Task: estimate the PBEsol+DMFT result for LiTiPtTl [F-43m].
Answer: maximum dynamically screened moment of a d shell in the paramagnetic state 0.000 Bohr magnetons and largest instantaneous d-shell magnetic moment 1.649 Bohr magnetons